DFT results

| Formula | Symmetry | Method | Result |
|---|---|---|---|
| triclinic C13H17NO3S3 | P-1 | r2SCAN+rVV10 | electron mass (along a) 0.71 m_e |
| triclinic Al1 Mn1 O8 W2 | P-1 | r2SCAN+U | electron mass (at 4° from [1−10]) 5.2 m_e; electron mass (at 10° from [110]) 6.2 m_e |
| tetragonal Au2 O4 Zn1 | I41/amd | DFT (r2SCAN) | electron mass (in the ab plane) 0.60 m_e; electron mass (along c) 4.3 m_e |
| monoclinic As2 K4 Mn1 S8 | P2/c | r2SCAN+rVV10 | electron mass (at 29° from [101]) 7.0 m_e; electron mass (along b) 15 m_e; electron mass (at 17° from [10−1]) 36 m_e |
| MgPdF4 | Cmmm | DFT (r2SCAN) | electron mass (along c) 3.7 m_e; electron mass (along a) 8.6 m_e; electron mass (along b) 10 m_e |
| monoclinic C5H8N4O | P21/c | r2SCAN+rVV10 | electron mass (at 10° from the normal to the ab plane) 6.8 m_e; electron mass (along b) 18 m_e; electron mass (at 10° from a) 33 m_e |
| tetragonal Cl6 Cr1 Cs2 Pb1 | I4/m | r2SCAN+U+rVV10 | electron mass (in the ab plane) 4.1 m_e |
| monoclinic Ho1 K3 Se6 Y2 | C2/m | r2SCAN+rVV10 | electron mass (along a) 0.47 m_e; electron mass (along b) 0.47 m_e; electron mass (normal to the ab plane) 0.73 m_e |
| monoclinic O5 P1 V1 Zn1 | C2/c | r2SCAN+U | electron mass (along c) 0.98 m_e; electron mass (normal to the bc plane) 3.5 m_e |
| K4V2O7 | C2/m | DFT (r2SCAN) | electron mass (along b) 4.0 m_e; electron mass (at 8° from the normal to the bc plane) 4.8 m_e; electron mass (at 8° from c) 8.6 m_e |
| monoclinic Br4 Cl2 K2 Pd1 | C2/m | r2SCAN+rVV10 | electron mass (along b) 0.53 m_e; electron mass (at 5° from c) 0.62 m_e; electron mass (at 5° from the normal to the bc plane) 0.88 m_e |
| triclinic Mo13 O33 | P1 | r2SCAN+U | electron mass (at 15° from [111]) 8.2 m_e; electron mass (at 24° from [1−11]) 9.7 m_e; electron mass (at 23° from [11−1]) 13 m_e |
| tetragonal Br1 Cl2 Rb1 Sr1 | P4/mbm | r2SCAN+rVV10 | electron mass (in the ab plane) 0.41 m_e; electron mass (along c) 0.43 m_e |
| orthorhombic silver tantalate | Pnma | DFT (r2SCAN) | electron mass (along a) 0.46 m_e; electron mass (along c) 0.48 m_e; electron mass (along b) 0.55 m_e |
| triclinic C8H8OS2 | P-1 | r2SCAN+rVV10 | electron mass (at 14° from a) 7.4 m_e; electron mass (at 13° from [01−1]) 13 m_e; electron mass (at 7° from [1−1−1]) 22 m_e |
| triclinic AuCm3O6 | P-1 | DFT (r2SCAN) | electron mass (at 5° from b) 0.83 m_e; electron mass (at 6° from a) 2.5 m_e; electron mass (at 2° from the normal to the ab plane) 40 m_e |